Simulation summary

[PBEsol] FeV₂ (P-3m1), at 2.5 GPa: volume = 11.6 Å³ per atom
[r2SCAN+D3(BJ)] CaS2 (Immm): volume = 23.1 Å³ per atom
[rigid-ion Morse (force field)] MgZnO2 (P-6m2), at 2 GPa: volume = 10.9 Å³ per atom
[PBEsol] In5NP3As (Imm2): volume = 23.6 Å³ per atom
[HSE06] Sc2AlTl (Fm-3m): volume = 21.3 Å³ per atom
[optB88-vdW] Al₂CoIr (Fm-3m): volume = 12.9 Å³ per atom
[PBEsol] SnInAu (P6₃mc): volume = 23.7 Å³ per atom
[PET-OMat-S (machine-learned potential)] Ge3Si (P-4m2), at 8 GPa: volume = 20.7 Å³ per atom
[PBEsol] Al₃Ni₂Rh (P-3m1): volume = 12.3 Å³ per atom
[r2SCAN] ordered GaP₀.₈As₀.₂ (I-4): volume = 20.7 Å³ per atom
[SevenNet-l3i5 (machine-learned potential)] TlK₂RbI₄ (P2/m): volume = 47.6 Å³ per atom
[PET-OMAD-S (machine-learned potential)] CrV (Pm-3m): volume = 11.9 Å³ per atom
[PBEsol] RbN3 (R-3m): volume = 23.1 Å³ per atom
[r2SCAN+SOC] In3AsSb2 (P3m1): volume = 32.9 Å³ per atom
[r2SCAN] chromium diphosphide (P-6m2): volume = 14.4 Å³ per atom
[HSE06] ordered Zr₀.₅Ti₀.₅Cu₂In (P4/mmm): volume = 15.8 Å³ per atom
[MACE-MPA-0 (machine-learned potential)] Al₃Ga₄Sb₄As₃ (R3m): volume = 27.0 Å³ per atom
[r2SCAN] Ba₂N₂H (C2/c), +1% biaxial strain in the (001) plane: volume = 21.1 Å³ per atom
[r2SCAN+D3(BJ)] Nb₂HfTe₆ (P-31m): volume = 27.8 Å³ per atom
[SevenNet-0 (machine-learned potential)] ordered Lu₂Si₀.₅Ge₁.₅O₇ (R-3m): volume = 10.7 Å³ per atom
[r2SCAN] Lu3SeP2 (Immm): volume = 21.3 Å³ per atom
[AM05] Ga₂ZnZr (P4/mmm): volume = 16.2 Å³ per atom
[HSE06] beta-germanium nitride: volume = 12.3 Å³ per atom
[HISS] CeNiO3 (R-3c) (remark: doubtful): volume = 11.4 Å³ per atom